Simulation summary

| Compound | System | Functional | Remark | E<sub>b</sub> = E<sub>slab</sub> + E<sub>atom</sub> − E<sub>slab</sub>+atom [eV] |
|---|---|---|---|---|
| a single Mo adatom on Si(100)-(2×1), with one NH2 and one H on each dimer, and every NH2 on the same side of the row | including any reaction with the surface | rev-vdW-DF2 | the same calculation in r2SCAN+rVV10 missed its lab check; may include a change of the surface itself; an atom lies within the surface; it reacts with the surface, and a lower structure may well be missing | 3.96 |
| Cu adatom on bare TiN(111), Ti-terminated | unreacted with the surface | RPBE | the same calculation in r2SCAN+rVV10 missed its lab check; the slab's magnetism may be an artefact | 3.10 |
| single Sb adatom on 1L-WS<sub>2</sub> | unreacted with the surface | r2SCAN+rVV10 | this method missed its lab check | 0.23 |
| Ti adatom on Cu(100) | unreacted with the surface | DFT-PBEsol | the same calculation in r2SCAN+rVV10 missed its lab check | 4.13 |
| W/θ-TaN(0001) (single adatom, clean Ta-terminated surface) | unreacted with the surface | r2SCAN+rVV10 | this method missed its lab check; the program warned about an electronic state; the slab's magnetism may be an artefact | 6.48 |
| single In adatom on α-cristobalite SiO2(101) with 4.9 single silanols per nm² | unreacted with the surface | r2SCAN+rVV10 | this method missed its lab check | 0.69 |
| single Bi adatom on Ru(0001), with a quarter layer of O in hcp hollows (2×2) | unreacted with the surface | RPBE | the same calculation in r2SCAN+rVV10 missed its lab check | 3.01 |
| single Al adatom on 1L-MoS<sub>2</sub> | unreacted with the surface | DFT-PBEsol | the same calculation in r2SCAN+rVV10 missed its lab check | 1.65 |
| single Ir adatom on uncoated RuO<sub>2</sub>(110) | unreacted with the surface | RPBE | the same calculation in r2SCAN+rVV10 missed its lab check; rests on an intact structure that is metastable against reacting with the surface; the slab's magnetism may be an artefact | 3.62 |
| a single Ir adatom on chlorinated monoclinic HfO2(-111), with 2.3 terminal Cl and 6.9 bridging Cl per nm² | including any reaction with the surface | r2SCAN+rVV10 | this method missed its lab check; it reacts with the surface, and a lower structure may well be missing | 4.08 |
| single gold adatom on the clean (001) face of tetragonal W<sub>2</sub>N isostructural with β-Mo<sub>2</sub>N | unreacted with the surface | DFT-PBEsol | the same calculation in r2SCAN+rVV10 missed its lab check; the surface is metastable, as it has a lower form | 4.20 |
| single Rh adatom on uncoated InP(110) | including any reaction with the surface | r2SCAN+rVV10 | this method missed its lab check; it reacts with the surface, and a lower structure may well be missing | 4.28 |
| Mo adatom on single-layer 1T-PtSe<sub>2</sub> | unreacted with the surface | r2SCAN+rVV10 | this method missed its lab check; rests on an intact structure that is metastable against reacting with the surface | 1.63 |
| a single Pt adatom on Ta(110) | unreacted with the surface | RPBE | the same calculation in r2SCAN+rVV10 missed its lab check | 6.52 |
| single Rh adatom on uncoated RuAl(110) | unreacted with the surface | RPBE | the same calculation in r2SCAN+rVV10 missed its lab check | 4.33 |
| single Pt adatom on uncoated AlN(10-10) | unreacted with the surface | DFT-PBEsol | the same calculation in r2SCAN+rVV10 missed its lab check; the program warned about an electronic state | 4.47 |
| single Ir adatom on uncoated MgO(100) | unreacted with the surface | rev-vdW-DF2 | the same calculation in r2SCAN+rVV10 missed its lab check | 2.18 |
| a single Cu adatom on Ir(111) | unreacted with the surface | DFT-PBEsol | the same calculation in r2SCAN+rVV10 missed its lab check | 3.59 |
| a single Rh adatom on monolayer 1T-SnS2 | unreacted with the surface | HSE06+D3(BJ)//r2SCAN+rVV10 | the same calculation in r2SCAN+rVV10 missed its lab check | 4.25 |
| Re adatom on W(110) | unreacted with the surface | DFT-PBEsol | the same calculation in r2SCAN+rVV10 missed its lab check | 7.63 |
| single Ag adatom on hydroxylated α-Al2O3(0001), with 15.3 bridging OH per nm² | unreacted with the surface | r2SCAN+rVV10 | this method missed its lab check | 0.64 |
| a single Sb adatom on bare β-Mo2N(001) | unreacted with the surface | RPBE | the same calculation in r2SCAN+rVV10 missed its lab check | 3.83 |
| single Al adatom on 1L-WSe<sub>2</sub> | unreacted with the surface | HSE06+D3(BJ)//r2SCAN+rVV10 | the same calculation in r2SCAN+rVV10 missed its lab check; the program warned about an electronic state | 1.18 |
| a single Cu adatom on bare TiC(100) | unreacted with the surface | r2SCAN+rVV10 | this method missed its lab check | 2.62 |